Crystal; Case; Method; Shortest As–O separation, defect charge +7 [angstrom]; Displacement of As from the lattice site in charge state +7 [angstrom]
m-HfO2; As-for-O substitution, at the 4e position, surrounded by 3 hafnium and 1 oxygen atoms averaging 2.19 Å away; r2SCAN; 1.77; 2.58